When tetragonal Ba4LiAg3Cu4As8 (space group I-42m, No. 121) is calculated with r2SCAN+SOC (remark: doubtful: it includes the strain energy of another functional's geometry), the energy of mixing from BaAgCuAs2 and BaLiCuAs2 in the P4/nmm structure is -6.186 meV/atom.
When tetragonal Ba2LiAgCu2As4 (space group P-4m2, No. 115) is calculated with SevenNet-0 (machine-learned potential), the energy of mixing from BaAgCuAs2 and BaLiCuAs2 in the P4/nmm structure is -5.486 meV/atom.
When tetragonal Ba4Li3AgCu4As8 (space group I-42m, No. 121) is calculated with r2SCAN+SOC (remark: doubtful: it includes the strain energy of another functional's geometry), the energy of mixing from BaAgCuAs2 and BaLiCuAs2 in the P4/nmm structure is -6.337 meV/atom.